First-principles data

Calculations on PbSrS2 (P4/mmm, #123) with HSE06 yield a computed Eg of 1.3 eV.

Calculations on KSnP (P63mc) with r2SCAN+rVV10 yield a computed Eg of 1.2 eV.

Calculations on alpha-As2Te3 (C2/m) with PBE yield a computed Eg of 0.4 eV. When it is measured, the band gap is 1.0 eV (298 K).

Calculations on manganese thiochromite (P6_3mc, #186) with HSE06 yield a computed Eg of 2.0 eV.

Calculations on Pb2Na2CsF7 (I4/mmm, #139) with HSE06 yield a computed Eg of 4.3 eV.

Calculations on KMgAlF6 (F-43m) with HSE06 yield a computed Eg of 9.8 eV.

With HSE06, we obtain for BHF2 (P3_121, #152) a computed Eg of 9.3 eV.

Calculations on AgSrSF (P4/nmm, #129) with HSE06 yield a computed Eg of 2.3 eV.

Calculations on LiCsF2 (Pnma, #62) with r2SCAN yield a computed Eg of 6.9 eV.

Calculations on Ta2PrRbO7 (P4/mmm, #123) with HSE06 (remark: 4f levels left out) yield a computed Eg of 3.9 eV.

Calculations on Ca2Rb3F7 (I4/mmm, #139) with HSE06 yield a computed Eg of 8.2 eV.

With r2SCAN+U, we obtain for Rh2O3(II)-type gallium oxide (ISPIN = 1) a computed Eg of 3.2 eV. Measurements on Ga2O3 (monoclinic, C2/m) find a band gap of 4.9 eV.